DFT results

- ZrScP$_2$ (R$\bar{3}$m): HSE06 (remark: doubtful: it includes the strain energy of another functional's geometry) E$_{form}$ -1.62 eV per atom
- CoSr$_2$Ge (R3m): r2SCAN E$_{form}$ -0.20 eV per atom